DFT results

MS2 gives a Re(Mo) center in ordered W0.5Mo0.5Ge0.5Si1.5 (space group P4mm) (1 out of 4) (remark: doubtful: it includes the strain energy of another functional's geometry) a substitution energy of 0.65 eV.
r2SCAN gives an As(Ge) center in CaPd2Ge2 (space group I4/mmm) (1 out of 10) a substitution energy of -0.21 eV.
PET-OMAD-S (machine-learned potential) predicts that a Bi(Sn) center in SnSSe (space group I4_1md) (1 out of 8) has a substitution energy of 0.92 eV.
PBE gives a Se(C) center in Ti2HfCN2 (space group I4/mmm) (1 out of 5) (remark: doubtful: it includes the strain energy of another functional's geometry) a substitution energy of 3.40 eV.
LDA predicts that Sb substituting for Te (next to 6 Ge) in Ge2As2Te5 (space group P-3m1) (1 in 20) (remark: doubtful: it includes the strain energy of another functional's geometry) has a substitution energy of 0.49 eV.
PBE+D3(BJ) gives a Cl(S) center (next to 3 W) in TaWS4 (space group P-6m2) (1 out of 16) a substitution energy of 0.93 eV.
MACE-MPA-0 (machine-learned potential) predicts that a Ga(Si) center in Cr3Si (trichromium silicide) (space group Pm-3n) (1 out of 8) has a substitution energy of 1.15 eV.
SevenNet-l3i5 (machine-learned potential) gives a Cl(C) center in NbMoCN (space group P3m1) (1 out of 9) a substitution energy of 1.49 eV.
PBEsol gives a Cl(O) center in InCu3O2 (space group R-3m) (1 out of 8) a substitution energy of 1.17 eV.
SevenNet-l3i5 (machine-learned potential) gives B substituting for Se (3-fold site) in Chevrel-phase Mo6InSe8 (space group R-3) (1 in 16) a substitution energy of 2.21 eV.
LDA gives a Mg(Sn) center in ordered Si0.5Ge0.375Sn0.125 (space group R3m) (1 out of 4) a substitution energy of 0.96 eV.
PBEsol gives an In(Ge) center (site 9 of 9) in ordered Ge0.75Si0.25 (space group Cm) (1 out of 27) (remark: doubtful) a substitution energy of 0.59 eV.